Computed values

Calculations on orthorhombic Ni₂GeSi (No. 25) with GGA-PBE yield an average DOS within approximately ±0.2 eV of the Fermi level of 0.323 states/eV per atom and an average vF of 5.754 10⁵ m/s.
With DFT-LDA, we obtain for YGe3 (Cmcm) an average DOS within approximately ±0.2 eV of the Fermi level of 0.316 states/eV per atom.
With r²SCAN, we obtain for cubic ThRu₂ intermetallic (No. 227) ((001) biaxial strain, ε = +1%) (remark: doubtful: the average over energy may be far from the value at the Fermi level itself, and can even change the other way) an average DOS within approximately ±0.2 eV of the Fermi level of 1.178 states/eV per atom.
With DFT-LDA, we obtain for Ta2Ru3Co3 (Pmmm) (+6.75% shear strain between [010] and [100]) an average DOS within approximately ±0.2 eV of the Fermi level of 1.107 states/eV per atom.
Calculations on delta-WN (P-6m2) (on the lattice of WC) with rSCAN yield an average DOS within approximately ±0.2 eV of the Fermi level of 0.495 states/eV per atom and an average vF of 7.114 10⁵ m/s.
Calculations on tetragonal lanthanum rhodium germanide (LaRh₂Ge₂) (No. 139) (pressurized to 8 GPa) with AM05 yield an average DOS within approximately ±0.2 eV of the Fermi level of 0.519 states/eV per atom.
Calculations on hexagonal calcium disilicide (No. 191) (lattice fixed to that of BaSi₂) with GGA-PBEsol yield an average DOS within approximately ±0.2 eV of the Fermi level of 0.541 states/eV per atom, an elastic stiffness coefficient c11 of 38.79 GPa, an elastic stiffness coefficient c12 of 68.67 GPa, an elastic stiffness coefficient c13 of 7.68 GPa, an elastic stiffness coefficient c33 of 25.72 GPa and an elastic stiffness coefficient c44 of 10.05 GPa.
Calculations on hexagonal titanium cobalt germanide (TiCoGe) (No. 189) ((0001) biaxial strain, ε = -0.75%) with GGA-PBEsol yield an average DOS within approximately ±0.2 eV of the Fermi level of 0.819 states/eV per atom and a maximum atom-resolved spin moment of 0.001 μ_B.